First-principles data

W(110) (clean surface), (cyclopentadienyl)trimethoxohafnium adsorbed on a full inhibitor layer of butanethiol (bound by BuSH → C4H9* + S* + ½ H2; 2.7 per nm²), 1.48 nm² cell by r²SCAN+rVV10 -> nearest-neighbor distance from the molecule's Hf to inhibitor H 3.15 Å, vertical distance of the precursor's Hf above the undisturbed layer's highest heavy atom 1.5 Å, Bader charge of the adsorbate -0.02 e